Computed values

Task: estimate the r2SCAN result for H at the Σ3 (111)[1-10] symmetric tilt grain boundary in bcc Mo (one solute atom per 0.69 nm²) (remark: this method missed its lab check).
Answer: segregation energy from an interstitial site in bulk Mo (negative if bound) (most stable site) -0.94 eV